Calculated properties

1. monoclinic Pt₃NiSi₄ (space group P2₁/m), (001) face, Si termination above Pt, Pt, Si, Si and Ni: r2SCAN scalar surface stress ½ Tr f (positive if tensile) 2.6 N/m
2. NiV2Te2O10 (space group P-1), (101) surface, ending in O over half a plane of Te and O: r2SCAN+U scalar surface stress ½ Tr f (positive if tensile) -0.2 N/m
3. tetragonal VZrSi (space group P4/nmm), (101) face, half a layer of Si termination above V: r2SCAN scalar surface stress ½ Tr f (positive if tensile) 1.6 N/m
4. tetragonal Cu₂ErSi₂ (space group I4/mmm), (001) face, half a layer of Er termination above Si: r2SCAN scalar surface stress ½ Tr f (positive if tensile) 0.8 N/m
5. RbAu (space group Pm-3m), (100) surface, ending in half a plane of Rb over Au: r2SCAN (remark: The ionisation energy lies outside the usual range, so it may be wrong) scalar surface stress ½ Tr f (positive if tensile) -0.2 N/m
6. orthorhombic Pd₆ZrMg₅ (space group Immm), (011) face, half a layer of Mg termination above Pd, Mg, Pd, Mg, Pd and Zr: r2SCAN scalar surface stress ½ Tr f (positive if tensile) 1.1 N/m
7. orthorhombic Ba₃SiS₅ (space group Pnma), (011) face, S termination above Ba: r2SCAN+rVV10 scalar surface stress ½ Tr f (positive if tensile) 0.3 N/m
8. tetragonal zircon VBiO₄, (101) face, Bi termination above 2 O: r2SCAN scalar surface stress ½ Tr f (positive if tensile) 0.6 N/m
9. orthorhombic Sc₆GeS₄ (space group Cmcm), (130) face, half a layer of ScGe termination above Sc: r2SCAN scalar surface stress ½ Tr f (positive if tensile) 1.6 N/m
10. cubic Mg₃GeN (space group Pm3̄m), (110) face, half a layer of Mg termination above MgGeN: r2SCAN scalar surface stress ½ Tr f (positive if tensile) 0.0 N/m
11. Sr3Pt4Si2 (space group C2/m), (001) surface, ending in Pt over SrSi: r2SCAN scalar surface stress ½ Tr f (positive if tensile) -0.1 N/m
12. tetragonal Fe₂SrAs₂ (space group I4/mmm), (103) face, Fe termination above As: r2SCAN scalar surface stress ½ Tr f (positive if tensile) 0.7 N/m
13. orthorhombic AgCaO₂ (space group Cmme), (110) face, half a layer of CaAg termination above 2 O: r2SCAN scalar surface stress ½ Tr f (positive if tensile) -0.2 N/m
14. orthorhombic AuMg₂Ca (space group Cmcm), (001) face, Mg termination above CaAu: r2SCAN scalar surface stress ½ Tr f (positive if tensile) 0.6 N/m
15. rhombohedral Sb₁₆Se₃ (space group R3̄m), (101̄19) face, Sb₁₆Se₃ termination above Sb₁₆Se₃: r2SCAN+rVV10 scalar surface stress ½ Tr f (positive if tensile) -0.1 N/m
16. C9H10AgNO3 (space group P21), (001) surface, ending in 2 H over O: r2SCAN+rVV10 scalar surface stress ½ Tr f (positive if tensile) -0.3 N/m